Computed values

## AlGa3Sr (I4mm, tetragonal)
r²SCAN results
ρ × λ parallel to the c axis: 56.72 10⁻¹⁶ Ω m²

## Ga2LaNiRh (I-4m2, tetragonal), cell parameters taken from SrRhNiGa2
r²SCAN results
ρ × λ parallel to the c axis: 8.585 10⁻¹⁶ Ω m²

## As2CaLi2 (P-3m1, trigonal)
r²SCAN results
ρ × λ parallel to the c axis: 159.3 10⁻¹⁶ Ω m²

## Cu4LaPt (P-6m2, hexagonal), cell parameters taken from SrPtCu4
r²SCAN results
ρ × λ parallel to the c axis: 9.882 10⁻¹⁶ Ω m²

## InPtRhZr (I-4m2, tetragonal)
GGA-PBEsol results
ρ × λ parallel to the c axis: 32.96 10⁻¹⁶ Ω m²
Poisson's ratio ν_H in the Hill approximation: 0.349
longitudinal wave speed c_L in a polycrystal: 4.674 km s⁻¹
shear sound speed (polycrystalline): 2.253 km s⁻¹
elastic-constant Debye temperature T_D: 293.6 K

## GeTa2Ti3 (R-3m, rhombohedral), cell parameters taken from Ta2V3Ge
GGA-PBEsol results
ρ × λ parallel to the c axis: 12.75 10⁻¹⁶ Ω m²

## CuPdNi2Ge2 (P4mm)
GGA-PBEsol results
ρ × λ parallel to the c axis: 16.22 10⁻¹⁶ Ω m²

## CaPtAs (P-6m2)
r²SCAN results
ρ × λ parallel to the c axis: 24.78 10⁻¹⁶ Ω m²